Computed values

We ran HSE06 on r2SCAN geometries on an O vacancy (charge +1; the missing O was bonded to 2 In and 1 Ga; nearest metals In at 1.6 Å, Ga at 1.9 Å, Zn at 2.5 Å, In at 2.8 Å and Ga at 3.0 Å) in InGaZnO4 (amorphous, low density, 4.75 g/cm³) (remark: not checked against measurements; a learned potential made the glass; this form is never the stable one in HSE06) and found that its rms width of the whole ESR spectrum from In, Ga and H hyperfine coupling is 203.6 mT, its rms width of the whole ESR spectrum from In, Ga and H hyperfine coupling with the dominant nucleus omitted is 18.2 mT and its spin participation number divided by the number of atoms in the cell (N ≈ 170) is 0.048. We ran HSE06 on r2SCAN geometries on an O vacancy (charge +1) in a-In–Ga–Zn–O with cation ratio In:Ga:Zn = 3:1:2 (remark: not checked against measurements; a learned potential made the glass; such forms are almost never the stable ones; most sites may ionize in a larger cell; some sites aren't minima in HSE06) and found that its σ of the entire EPR pattern (In, Ga and H hfs), avg. of 17 sites is 246.6 mT, its minimum standard deviation of the full EPR spectrum due to In, Ga and H hyperfine coupling among 17 sites is 23.8 mT, its largest overall EPR linewidth (standard deviation) from In, Ga and H hyperfine interactions across 17 sites is 607.3 mT and its 1σ spread of ΔB_rms for the full ESR pattern from In, Ga and H hyperfine splittings (17 sites) is 176.9 mT. We ran r2SCAN on an O vacancy holding one H (charge 0; as H on metal; the missing O was bonded to 2 In and 1 Ga; nearest metals In at 1.9 Å, In at 2.0 Å, Ga at 2.7 Å, In at 3.4 Å and In at 3.6 Å) in amorphous In-Ga oxide (In:Ga = 2:1) (remark: not checked against measurements; a learned potential made the glass; it may ionize in a larger cell; this form is never the stable one in HSE06) and found that its rms width of the whole ESR spectrum from In, Ga and H hyperfine coupling is 93.2 mT, its rms width of the whole ESR spectrum from In, Ga and H hyperfine coupling with the dominant nucleus omitted is 31.0 mT and its spin participation number divided by the number of atoms in the cell (N ≈ 180) is 0.032. When an O vacancy holding one H (charge 0; as H on metal; the missing O was bonded to 3 In and 1 Zn; nearest metals In at 2.0 Å, In at 2.1 Å, Zn at 2.4 Å, Zn at 3.2 Å and Zn at 3.2 Å) in a-In–Ga–Zn–O with cation ratio In:Ga:Zn = 2:1:3 is calculated with r2SCAN (remark: not checked against measurements; a learned potential made the glass; it may ionize in a larger cell; this form is never the stable one in HSE06), the rms width of the whole ESR spectrum from In, Ga and H hyperfine coupling is 297.0 mT, the rms width of the whole ESR spectrum from In, Ga and H hyperfine coupling with the dominant nucleus omitted is 23.7 mT and the spin participation number divided by the number of atoms in the cell (N ≈ 160) is 0.071. We ran HSE06 on r2SCAN geometries on an O vacancy (charge +1; the missing O was bonded to 3 Ga; nearest metals Ga at 1.7 Å, Ga at 1.7 Å, Ga at 1.9 Å, Ga at 3.2 Å and Zn at 3.3 Å) in amorphous Ga-Zn oxide (Ga:Zn = 5:1) (remark: not checked against measurements; a learned potential made the glass; this form is never the stable one in HSE06) and found that its rms width of the whole ESR spectrum from In, Ga and H hyperfine coupling is 73.8 mT, its rms width of the whole ESR spectrum from In, Ga and H hyperfine coupling with the dominant nucleus omitted is 24.9 mT and its spin participation number divided by the number of atoms in the cell (N ≈ 170) is 0.040. We ran HSE06 on r2SCAN geometries on an O vacancy (charge +1; the missing O was bonded to 3 In and 1 Ga; nearest metals In at 2.1 Å, In at 2.2 Å, In at 2.5 Å, Ga at 3.2 Å and Ga at 3.2 Å) in amorphous In-Ga oxide (In:Ga = 1:1) (remark: not checked against measurements; a learned potential made the glass; this form is never the stable one in HSE06) and found that its rms width of the whole ESR spectrum from In, Ga and H hyperfine coupling is 246.3 mT, its rms width of the whole ESR spectrum from In, Ga and H hyperfine coupling with the dominant nucleus omitted is 93.6 mT and its spin participation number divided by the number of atoms in the cell (N ≈ 180) is 0.054. We ran HSE06 on r2SCAN geometries on an O vacancy (charge +1; the missing O was bonded to 1 In, 1 Ga and 2 Zn; nearest metals Ga at 1.9 Å, Zn at 2.2 Å, Zn at 2.2 Å, In at 2.9 Å and Ga at 3.2 Å) in a-In–Ga–Zn–O with cation ratio In:Ga:Zn = 4:2:3 (remark: not checked against measurements; a learned potential made the glass; this form is never the stable one in HSE06) and found that its rms width of the whole ESR spectrum from In, Ga and H hyperfine coupling is 52.5 mT, its rms width of the whole ESR spectrum from In, Ga and H hyperfine coupling with the dominant nucleus omitted is 8.6 mT and its spin participation number divided by the number of atoms in the cell (N ≈ 170) is 0.045. When interstitial H (charge 0; as H on metal; nearest metals Zn at 1.8 Å, Ga at 2.5 Å, Ga at 2.9 Å, Ga at 3.0 Å and Ga at 3.1 Å) in a-In–Ga–Zn–O with cation ratio In:Ga:Zn = 1:2:1 is calculated with HSE06 on r2SCAN geometries (remark: not checked against measurements; a learned potential made the glass; this form is never the stable one in HSE06), the rms width of the whole ESR spectrum from In, Ga and H hyperfine coupling is 21.2 mT, the rms width of the whole ESR spectrum from In, Ga and H hyperfine coupling with the dominant nucleus omitted is 3.2 mT and the spin participation number divided by the number of atoms in the cell (N ≈ 170) is 0.024. When an O vacancy holding one H (charge 0; as H on metal; the missing O was bonded to 3 Ga; nearest metals Ga at 1.8 Å, Ga at 1.9 Å, Ga at 2.2 Å, Ga at 3.3 Å and In at 3.9 Å) in amorphous In-Ga oxide (In:Ga = 1:5) is calculated with HSE06 on r2SCAN geometries (remark: not checked against measurements; a learned potential made the glass; the structure isn't a minimum in HSE06; this form is never the stable one in HSE06), the rms width of the whole ESR spectrum from In, Ga and H hyperfine coupling is 580.7 mT, the rms width of the whole ESR spectrum from In, Ga and H hyperfine coupling with the dominant nucleus omitted is 12.8 mT and the spin participation number divided by the number of atoms in the cell (N ≈ 180) is 0.027. We ran r2SCAN on an O vacancy (charge +1; the missing O was bonded to 1 In, 1 Ga and 2 Zn; nearest metals Ga at 1.9 Å, Zn at 2.0 Å, Zn at 2.3 Å, In at 2.8 Å and Ga at 3.5 Å) in amorphous In-Ga-Zn oxide (In:Ga:Zn = 1:3:6) (remark: not checked against measurements; a learned potential made the glass; this form is never the stable one in HSE06) and found that its rms width of the whole ESR spectrum from In, Ga and H hyperfine coupling is 40.9 mT, its rms width of the whole ESR spectrum from In, Ga and H hyperfine coupling with the dominant nucleus omitted is 9.6 mT and its spin participation number divided by the number of atoms in the cell (N ≈ 150) is 0.058. When an O vacancy (charge +1; the missing O was bonded to 2 Ga and 2 Zn; nearest metals Ga at 1.7 Å, Zn at 2.0 Å, Ga at 2.5 Å, Zn at 2.7 Å and Zn at 2.9 Å) in a-Ga-Zn-O (cation ratio Ga:Zn = 1:1) is calculated with LAK on r2SCAN geometries (remark: not checked against measurements; a learned potential made the glass; this form is never the stable one in HSE06), the rms width of the whole ESR spectrum from In, Ga and H hyperfine coupling is 77.0 mT, the rms width of the whole ESR spectrum from In, Ga and H hyperfine coupling with the dominant nucleus omitted is 4.7 mT and the spin participation number divided by the number of atoms in the cell (N ≈ 160) is 0.043. When an O vacancy (charge +1; the missing O was bonded to 1 Ga and 3 Zn; nearest metals Ga at 1.7 Å, Zn at 1.8 Å, Zn at 2.6 Å, Zn at 2.6 Å and Zn at 3.5 Å) in amorphous Ga-Zn oxide (Ga:Zn = 1:2) is calculated with r2SCAN (remark: not checked against measurements; a learned potential made the glass; this form is never the stable one in HSE06), the rms width of the whole ESR spectrum from In, Ga and H hyperfine coupling is 70.8 mT, the rms width of the whole ESR spectrum from In, Ga and H hyperfine coupling with the dominant nucleus omitted is 2.4 mT and the spin participation number divided by the number of atoms in the cell (N ≈ 160) is 0.043. We ran HSE06 on r2SCAN geometries on an O vacancy (charge +1) in a-In–Ga–Zn–O with cation ratio In:Ga:Zn = 10:1:1 (remark: not checked against measurements; a learned potential made the glass; such forms are almost never the stable ones; some sites may ionize in a larger cell; some sites ionize in HSE06) and found that its σ of the entire EPR pattern (In, Ga and H hfs), avg. of 9 sites is 229.7 mT, its minimum standard deviation of the full EPR spectrum due to In, Ga and H hyperfine coupling among 9 sites is 44.7 mT, its largest overall EPR linewidth (standard deviation) from In, Ga and H hyperfine interactions across 9 sites is 495.8 mT and its 1σ spread of ΔB_rms for the full ESR pattern from In, Ga and H hyperfine splittings (9 sites) is 152.7 mT. We ran r2SCAN on an O vacancy (charge +1; the missing O was bonded to 1 In and 3 Zn; nearest metals Zn at 1.7 Å, In at 1.8 Å, Zn at 2.2 Å, Zn at 2.7 Å and In at 3.2 Å) in a-In-Zn-O (cation ratio In:Zn = 1:2) (remark: not checked against measurements; a learned potential made the glass; it may ionize in a larger cell; this form is never the stable one in HSE06) and found that its rms width of the whole ESR spectrum from In, Ga and H hyperfine coupling is 189.3 mT, its rms width of the whole ESR spectrum from In, Ga and H hyperfine coupling with the dominant nucleus omitted is 25.9 mT and its spin participation number divided by the number of atoms in the cell (N ≈ 160) is 0.088. We ran HSE06 on r2SCAN geometries on an O vacancy (charge +1) in amorphous In-Zn oxide (In:Zn = 1:3) (remark: not checked against measurements; a learned potential made the glass; such forms are almost never the stable ones; most sites may ionize in a larger cell; some sites ionize in HSE06) and found that its σ of the entire EPR pattern (In, Ga and H hfs), avg. of 16 sites is 150.8 mT, its minimum standard deviation of the full EPR spectrum due to In, Ga and H hyperfine coupling among 16 sites is 10.9 mT, its largest overall EPR linewidth (standard deviation) from In, Ga and H hyperfine interactions across 16 sites is 450.7 mT and its 1σ spread of ΔB_rms for the full ESR pattern from In, Ga and H hyperfine splittings (16 sites) is 163.6 mT. We ran LAK on r2SCAN geometries on an O vacancy (charge +1; the missing O was bonded to 3 In; nearest metals In at 1.8 Å, In at 2.1 Å, In at 2.3 Å, In at 3.1 Å and Ga at 3.3 Å) in a-In–Ga–Zn–O with cation ratio In:Ga:Zn = 2:1:1 (remark: not checked against measurements; a learned potential made the glass; it may ionize in a larger cell; this form is never the stable one in HSE06) and found that its rms width of the whole ESR spectrum from In, Ga and H hyperfine coupling is 341.9 mT, its rms width of the whole ESR spectrum from In, Ga and H hyperfine coupling with the dominant nucleus omitted is 74.8 mT and its spin participation number divided by the number of atoms in the cell (N ≈ 170) is 0.059.